Computed values

| Compound | Symmetry | Method | Mean bond length between the In site and its 4 nearest neighbours [angstrom] |
|---|---|---|---|
| ScIn2AlO6 | Cm | DFT (PBE) | 2.121 |
| In₆P₅As | Cm, no. 8 | DFT (r2SCAN) | 2.571 |
| gallium indium nitride Ga₅InN₆ | Cm, no. 8 | DFT (PBEsol) | 2.115 |
| ordered Ga₀.₂₅In₀.₇₅P | Cm, no. 8 | DFT (r2SCAN) | 2.544 |
| indium sulfide In₂S₃ | Cc, no. 9 | DFT (PBEsol) | 2.514 |